Computed values

Mg$_{2}$ZnSe$_{2}$S (Cmc2$_{1}$); strained cells' stresses (r2SCAN+rVV10); longitudinal modulus C$_{L}$ as entered in AMSET 87 GPa
VTcAl (P$\bar{3}$m1); r²SCAN; largest site-resolved magnetic moment 1.43 μ_B; μ$_{0M}$ 0.00 T; unsigned degree of spin polarisation at E$_{F}$ 0.00 %; energy of the lowest non-ferromagnetic order relative to the ferromagnetic state -31 meV per magnetic atom
Y$_{4}$CuTe$_{3}$ (R$\bar{3}$m), temperature: 300; HSE (remark: without scattering by electrons; metallic, and in good metals electrons carry most of the heat; the lattice part leaves out scattering by electrons, so may be too high); HSE06 BTE lattice thermal conductivity κ$_{L}$ in the best-conducting direction at 300 K 5.37 W/(m K); average lattice thermal conductivity without isotope scattering at 300 K from the Boltzmann transport equation using HSE06 5.24 W/(m K); κ$_{L}$ along a at 300 K (HSE06, BTE) 5.12 W/(m K); κ$_{L}$ along b at 300 K (BTE, HSE06) 5.12 W/(m K); c-axis κ$_{l}$ at T = 300 K obtained by solving the BTE at the HSE06 level 5.37 W/(m K)
Mg$_{2}$NiO$_{3}$ (C2/m); r2SCAN+U, at 300 K with vibrations; r2SCAN+U volume at 300 K including vibrational effects 9.37 A^3/atom